First-principles data

According to DFT (r2SCAN), an O atom (bonded to 2 In and 1 Ga; to 3 In and 1 Ga without the defect; 1.62 Å from the defect) at an O vacancy holding two H (charge +2; as one H on metal and a hydroxyl; the missing O was bonded to 2 Ga and 1 Zn; nearest metals Ga at 1.9 Å, Ga at 1.9 Å, Zn at 2.6 Å, In at 3.6 Å and Ga at 3.8 Å) in amorphous InGaZnO4 with a low mass density of 5.24 g cm⁻³ (remark: not checked against measurements; a learned potential made the glass; without the cell's charged background, about 0.2 eV higher per unit of positive charge; with the core hole its sign may differ) has an O 1s XPS binding energy shift (initial-state approximation) referenced to the mean of all O sites in the defect-free film of -0.24 eV and an initial-state ΔBE(O 1s) vs. the same atom without the defect of -0.21 eV.